B at the Σ3 (112)[1-10] symmetric tilt grain boundary in fcc Cu, substituting on the most compressed Cu site, one solute atom per 0.63 nm² by DFT-r2SCAN (remark: this method missed its lab check) => segregation energy relative to an interstitial site in bulk Cu (negative = favorable segregation) -0.60 eV